DFT results

electron ionization of gaseous AlCl₂(AsH₃) with neutral loss of AlCl₂ to leave AsH₃⁺ and 2 free electrons
functional: PBE0-D3(BJ)//ωB97X-D3(BJ)
remark: not checked against measurements
0 K thermochemical threshold energy: 10.18 eV